| formula | space group | functional | isotropic Eliashberg Tc (r2SCAN) [K] |
|---|---|---|---|
| Ru3Pt | P-6m2 | isotropic Eliashberg theory in r2SCAN | 0.4 |
| Ir3Si2 | P-3m1 | isotropic Eliashberg theory in r2SCAN | 0.0 |